First-principles data

1. bare amorphous InGaZnO4 substrate, C atom (bonded to 3 H and Si; one of 2 alike) of intact adsorbed SiMe2(NMe2)2, adsorption density 0.86 nm⁻²: r2SCAN ΔSCF on r2SCAN+rVV10 geometries (remark: not checked against measurements; one small patch, and a learned potential made the glass) ΔE_b(C 1s) vs. C bound to 3 H and one Si in gaseous (CH3)2Si[N(CH3)2]2 1.17 eV, ΔBE_initial(C 1s) vs. C bonded to 3 H and Si in SiMe2(NMe2)2(g) 2.35 eV, final-state contribution to the C 1s binding-energy shift relative to C bonded to 3 H and Si in gas-phase SiMe2(NMe2)2 -1.18 eV
2. Ir(111)-(2×2)-O (θ = 1/4, fcc sites), Al atom (bonded to O and 2 C, and to O of the surface) of intact adsorbed AlMe2(OiPr), adsorption density 0.98 nm⁻²: RPBE ΔSCF on r2SCAN+rVV10 geometries (remark: not checked against measurements; at best metastable, as a reacted form is lower) core-level Al 2p3/2 binding-energy shift (relative to Al bonded to O and 2 C in gaseous AlMe2(OiPr), after adding the adsorbate-free surface's work function) -1.41 eV
3. α-AlF3 [R-3c], interstitial nitrogen atom (N_{i}), chemical potentials referenced to the elemental phases: HSE06 (remark: a lower state may be missing; the guest may have taken a host atom's site; not checked against measurements) defect formation energy ΔH_D,q (q = +3, E_F = E_V) -1.26 eV, defect formation energy ΔH_D,q (q = -3, E_F = E_V) 29.96 eV
4. AlF on Al/Ir-terminated IrAl(110): r2SCAN+rVV10//rev-vdW-DF2 (remark: the same calculation in rev-vdW-DF2 missed its lab check on binding energies) Gibbs adsorption energy within the harmonic approximation at 200 °C and 10 Pa -2.60 eV, Gibbs adsorption energy within the harmonic approximation at 300 °C and 10 Pa -2.36 eV, Gibbs adsorption energy within the harmonic approximation at 400 °C and 10 Pa -2.13 eV
5. clean α-Al2O3(0001) surface, ordered monolayer of the carboxylic acid C12H24O2 (R-COOH → RCOO* + H*, R = undecyl, H* on a surface anion), Γ = 5.11 molecules nm⁻², 1/cell: rev-vdW-DF2 (remark: this kind of calculation missed its lab check) monolayer thickness (top atom of the uncoated surface to top atom of the molecules, excluding H) 15.1 Å
6. gas-phase dissociative electron attachment e⁻ + SiMeI3 → SiMeI2⁻ + I: B2GP-PLYP-D3(BJ)//ωB97X-D3(BJ) (remark: not checked against measurements) thermochemical threshold E_th(0 K) 0.52 eV
7. clean (0001) surface of ruthenium, C atom (bonded to H and 2 C, and to Ru of the surface; one of 2 alike) of intact adsorbed pyridine, adsorption density 0.99 nm⁻²: RPBE ΔSCF on r2SCAN+rVV10 geometries (remark: not checked against measurements) core-level C 1s binding-energy shift (relative to C bonded to H and 2 C in gaseous pyridine, 1.39 and 1.39 Å from its heavy neighbours, after adding the adsorbate-free surface's work function) -1.51 eV
8. an isolated pair of neutral Al and Ni atoms, lowest electronic state found, the interaction energy over the bare nuclei's repulsion: scalar-relativistic r2SCAN (remark: not checked against measurements) ratio of the interatomic potential to the unscreened nuclear Coulomb repulsion at 0.5 Å 0.0685, ratio of the interatomic potential to the unscreened nuclear Coulomb repulsion at 0.6 Å 0.0472, ratio of the interatomic potential to the unscreened nuclear Coulomb repulsion at 0.7 Å 0.0331, ratio of the interatomic potential to the unscreened nuclear Coulomb repulsion at 0.8 Å 0.0224, ratio of the interatomic potential to the unscreened nuclear Coulomb repulsion at 0.9 Å 0.0149, ratio of the interatomic potential to the unscreened nuclear Coulomb repulsion at 1 Å 0.00980
9. polar orthorhombic (Pca21) Hf0.5Zr0.5O2 with B on 12.5% of the cation sites and compensating vacancies on 3.12% of the O sites, relaxed lattice parameters and positions (zero stress), one Hf14Zr14B4O62 SQS, no configurational averaging: r2SCAN (remark: not checked against measurements) direction-averaged optical permittivity 4.51
10. gas-phase dissociative electron attachment e⁻ + PMe → P + CH3⁻: PBE0-D3(BJ)//ωB97X-D3(BJ) (remark: not checked against measurements) thermochemical threshold E_th(0 K) 2.89 eV
11. clean GaN(10-10), neutral P atom on N's site, 1.32 nm² cell: r2SCAN+rVV10 (remark: this method missed its lab check) E(top layer) − E(layer 6) -2.25 eV, segregation energy, 6th atomic layer → 2nd atomic layer (negative = favourable) -0.61 eV, segregation energy, 6th atomic layer → 3rd atomic layer (negative = favourable) -0.28 eV, ΔE_seg (L6 → L4), <0 favourable -0.06 eV
12. (2×1)-reconstructed Si(100) surface with each dimer capped by one NH2 and one H and all NH2 on the same side of the row, band of the antisymmetric Si-N stretch of NH bonded to two Si (one mode per cell) at the reacting site after the step N-H* + SiMe3(NMe2) → N-SiMe3* + HNMe2, A_cell = 1.2 nm²: r2SCAN+rVV10 (remark: not checked against measurements; this method's intensities are noisy on Si and Ge, and weak ones by twofold or more; the product may have lower forms) IR intensity per cell from the dynamic dipole normal to the surface 120 km/mol